cubic iridium [Fm3̄m, no. 225], Ti_Ir at the 60° 1/2⟨110⟩ dislocation, Burgers vector b = 1/2⟨110⟩, ξ = ⟨110⟩, glide on (111), linear defect density of 1 per 8.1 Å / PBEsol (remark: the same calculation in r2SCAN missed its lab check in other metals) / binding energy to the dislocation (positive = attractive) 0.39 eV
cubic gallium monoarsenide [F4̄3m, no. 216], substitutional S on the As site at the As-core 90° Shockley partial, Burgers vector 1/6⟨112⟩, line along ⟨110⟩, glide plane (111), core structure: glide set, with the double-period reconstruction, one defect per 16.0 Å of line / HSE06 on r2SCAN geometries (remark: the same calculation in r2SCAN missed its lab check in Si; includes the potential of a charged line, which depends on the cell) / defect–dislocation binding energy at EF = EV + 0.25 eV, positive for attraction 0.09 eV / defect–dislocation binding energy at EF = EV + 1.11 eV, positive for attraction 1.97 eV